3C-SiC (F-43m), Cd on Si's site by r²SCAN with HSE06 band edges (remark: such peaks were too low in GaN) -> peak photon energy emitted if hole capture by the -1 charge state is radiative 1.02 eV
a-SiO2 (4.1 OH/nm²), reaction O-[C3H9Si]* + MoO2Cl2 → O-MoOCl2(O[C3H9Si])* at a full inhibitor layer of (dimethylamino)trimethylsilane (bound by SiMe3(NMe2) + H* → SiC3H9* + C2H7N; 2.8 per nm²), 1.45 nm² cell by rev-vdW-DF2//r²SCAN+rVV10 (remark: not checked against measurements; an unconfirmed saddle; one patch of a glass that a learned potential made; the slab has a lower form) -> ΔE_TS (vs. separated reactants) 1.13 eV, reaction barrier from the adsorbed state 1.50 eV
Al2Lu (Fd-3m), Lu vacancy by r²SCAN + transition-state theory with r²SCAN vibrations (remark: this method missed its lab check on diffusion in compounds) -> log10 of the defect diffusion coefficient in cm²/s at 300 °C -10.6
N≡Si3 in place of •Si≡Si3 near the (001) Si/HfO2 interface, 0.6 Å into the Si from interface 1, the upper (001) face of Si against HfO2 by HSE06 (remark: one site in one model; shallow levels aren't counted) -> most stable charge state over the full Si bandgap 0.00 e